Computed values

[DFT-PBEsol] wurtzite boron nitride, -1.2% biaxial strain parallel to (10-10): Voigt–Reuss–Hill shear modulus = 404.7 GPa, polycrystalline Young's modulus (Hill) = 917.5 GPa, E_strain = 5.722 meV/atom, average of the two in-plane principal stresses (tension taken as positive) = -13.15 GPa, Poisson's ratio νH in the Hill approximation = 0.134; vs experiment: unstrained BN (cubic (c-BN), F-43m): shear modulus = 405 GPa; unstrained BN (cubic, F-43m): Poisson's ratio = 0.12 (polycrystal, 298 K); unstrained BN (hexagonal, P63/mmc): Young's modulus = 33.8 GPa (ceramic, 298 K, hot-pressed, perpendicular to pressing direction)
[DFT-PBEsol] HfZrTiN3 (I4mm): electron-phonon resistivity at 300 K = 24.2 uOhm cm
[DFT-r2SCAN] LaAl2Sb2 (P-3m1, no. 164): density = 5.329 g/cm^3, average distance from each atom to its closest neighbor = 2.852 Å, unit-cell edge length a = 4.854 Å, length of lattice vector c = 6.665 Å, mean Sb-site bond distance (CN = 4) = 2.788 Å
[DFT (LDA)] tungsten (Im-3m, no. 229): electronic density of states near the Fermi level (within about 0.4 eV) = 0.501 states/eV per atom